We ran hybrid DFT (HSE06) on missing O atom with 2 H atoms added, near the boundary of amorphous HfO2 on amorphous InGa3Zn2O8 (0.7 Å from interface 1 on the amorphous InGa3Zn2O8 side) (remark: one site in one model; one charge is only metastable; the glass itself may hold the carrier; the passivant doesn't stay bonded at the defect; this method missed its lab check) and found that its (+2/0) charge transition level above the a-InGa3Zn2O8 VBM is 3.80 eV.